PBE+U run on LiNiSnO4 (Imma) finished: volume per atom = 11.4 Å3/atom
LDA run on tetragonal AlNO4 (I-4) finished: volume per atom = 10.1 Å3/atom